| formula | case | theory | remark | result |
|---|---|---|---|---|
| defect complex of N_O and H near the interface of amorphous HfO2 on amorphous InGaZn4O7 | 2.7 Å into the amorphous InGaZn4O7 from interface 1 | DFT-HSE06 | one site in one model; includes a wider rearrangement of the stack; an unsure charge correction; its depth differs with its charge; the passivant doesn't stay bonded at the defect; not checked against measurements | Eb(H) at constant q = +5 (vs. free H atom, Eb > 0 means bound) 4.39 eV; Eb(H) at constant q = +4 (vs. free H atom, Eb > 0 means bound) 3.96 eV; Eb(H) at constant q = +3 (vs. free H atom, Eb > 0 means bound) 2.13 eV |
| hydroxylated wurtzite ZnO(0001) surface with a bridging OH density of 5.6 nm⁻² | reaction O-H* + O-InMe2* → (O)2InMe* + CH4 (later ligand exchange; following O-H* + InMe3 → O-InMe2* + CH4; the grafted In is bonded to one O and one OH of the surface), 1.08 nm² cell | transition-state theory on RPBE//r2SCAN+rVV10 | r2SCAN+rVV10 missed its lab check on barriers; may be largely strain; the polar slab has an unscreened field | log10 of the rate coefficient in s⁻¹ for the barrier crossing out of an intermediate at 100 °C -1.4; log10 of the rate coefficient in s⁻¹ for the barrier crossing out of an intermediate at 200 °C 1.6; log10 of the rate coefficient in s⁻¹ for the barrier crossing out of an intermediate at 300 °C 3.6; log10 of the rate coefficient in s⁻¹ for the barrier crossing out of an intermediate at 400 °C 5.0 |
| the reaction MoOCl3* → MoCl3* + O* on Mo(110) precovered with 14.3 Al per nm² | 1.12 nm² cell | harmonic transition-state theory on rev-vdW-DF2 | this method missed its lab check on clean surfaces' barriers; may be too fast, as any rise to the separated fragments isn't counted; further bonds break past the saddle | common logarithm of the reaction probability per molecule striking the surface from the gas at 300 °C 0.0 |
| adsorbed Fe cluster of size n = 5 on Cu(111) | lowest form found, unreacted with the surface | RPBE | the same calculation in r2SCAN+rVV10 missed its lab check | island binding energy per atom with respect to well-separated adatoms (> 0 if bound) 0.80 eV; reaction energy for cluster(N) → cluster(N−1) + isolated adatom, all adsorbed 1.11 eV; ΔE per atom relative to bulk metal 1.11 eV; mean adsorption energy per atom relative to free atoms (positive = exothermic) 3.16 eV; energy required to break up into separate 3- and 2-atom clusters on the surface 1.52 eV |
| gas-phase dissociative electron attachment e⁻ + GeH3(OSiMe3) → GeH3 + OSiMe3⁻ | - | CCSD(T)//ωB97X-D3(BJ) | not checked against measurements | minimum energy thermochemically required for the reaction at 0 K 1.49 eV |
| Cu in place of one Si atom in the top plane of the Si/Ti-terminated TiSi(210) surface | axes b < c < a | BEEF-vdW on rescaled rev-vdW-DF2 geometries | the same calculation in rev-vdW-DF2 missed its lab check on pure metals | reaction energy ΔE for host + Cu(s) → Cu-substituted host + Si(s) 1.94 eV; E_seg (vs. equivalent site 5.0 Å deep, negative when this site is preferred) 0.54 eV |
| HCOOH* → CHOH* + O* on Cp-precovered Ir(111) (1.9 Cp/nm²) | 1.61 nm² cell | rev-vdW-DF2 | this method missed its lab check on clean surfaces' barriers; the layer has a lower arrangement that the search missed; the clean surface's cell may differ in width | change in apparent activation energy relative to the clean surface, both measured from the gas phase 0.01 eV |
| amorphous HfO2 surface with 6.7 OH groups per nm² | band of the antisymmetric deformation of CH3 bonded to Si (6 modes per cell) at the reacting site after the step O-H* + SiMe3(NMe2) → O-SiMe3* + HNMe2, 1.2 nm² cell | rev-vdW-DF2 | such values missed their lab check in r2SCAN+rVV10; one small patch, and a learned potential made the glass; the product may have lower forms | intensity-weighted ⟨ν̃_harm⟩ 1411 cm-1 |
| InSb:Si (F-43m, N_Si = 9.0×10²⁰ cm⁻³, 6.25% of In sites) | periodic array of neutral dopants, at the undoped r2SCAN+rVV10 lattice, no spin-orbit coupling | DFT-r2SCAN | not checked against measurements; the doped cell's gap is inverted | ΔE_VBM (doped minus undoped, host cores aligned) -0.092 eV; spectral weight PKm(k) of the valence band edge state 96 %; Si-projected weight of the valence-band edge 0.5 %; CBM energy of the doped crystal relative to the pristine CBM, after alignment at the host cores -0.253 eV; conduction-band-edge spectral weight after doping 92 %; Si character of the CBM 4.0 % |
| gaseous GaC7H16N, the monomer of Ga2(C5H10N)2(Me)4 (C5H10N has SMILES [NH-]C1CCCC1) | from the crystal with space group P21, hypothetical packing copied from the Al analogue | rev-vdW-DF2 | - | dipole moment μ 0.16 D; lowest harmonic frequency ω_min 10 cm-1 |
| MFM capacitor at 0 V (ferroelectric: tetragonal P4mm PbTiO3 (001), both electrodes: Rh (001)) | 16 cation planes thick, ending in TiO2 below and PbO above, fcc Rh strained to fit the film, abrupt single-domain model, polarized toward the top interface, at the interface that the polarization points away from | r2SCAN+rVV10 | not checked against measurements | film–electrode spacing, measured from the outermost cations to the first electrode plane 2.33 angstrom; electrode rumpling (first atomic layer) 0.00 angstrom; net charge of the nearer electrode half by Bader partitioning, normalised to interface area 2.10 e/nm²; mean Bader charge q_Bader of the film's outermost O -1.11 e; greatest out-of-plane protrusion of the film's O atoms past its interfacial cation layer 0.32 angstrom |
| Li and Si co-doped wurtzite GaN (8.33% and 16.7% of cation sites, respectively) | stress-free, one quasi-random Ga36Si8Li4N48 cell, uniform polarization reversal through the layered hexagonal structure | r2SCAN+rVV10 | - | volume per cation site (TS) 21.18 Å^3; axial ratio c/a at the transition state 1.394; theoretical energy gap (at the transition state) 1.44 eV |